Simulation summary

At the r²SCAN+rVV10 level, the band of the O-H stretch of weakly hydrogen-bonded OH bonded to Si (2 modes per cell) at the reacting site before the step O-SiMe3* + [AlMe2(OiPr)]2 → O-Al2Me3(OiPr)2* + SiMe4 (earlier: SiMe3(NMe2) binds at O-H and loses NMe2 as HNMe2) on α-cristobalite SiO2(101) with 4.9 single silanols per nm² (1.6 nm² cell) (remark: such values missed their lab check in r2SCAN+rVV10; rough for a hydrogen-bonded group) shows an anharmonic vibrational frequency in the Morse approximation of 3555 cm⁻¹.
At the PBEsol ΔSCF on r²SCAN+rVV10 geometries level, a C atom (bonded to 3 H and C; one of 4 alike) of intact adsorbed Si(OEt)4 on bare monoclinic HfO2(001) (coverage 0.95 per nm²) (remark: its lab check passed, but had no case like this; the surface is metastable, as it has a lower form; partly dissociated, with a bond stretched by over 18%; at best metastable, as a reacted form is lower) shows a C 1s core ionization energy (relative to the vacuum level of the surface with no adsorbate, calibrated using one experimental peak) of 290.40 eV.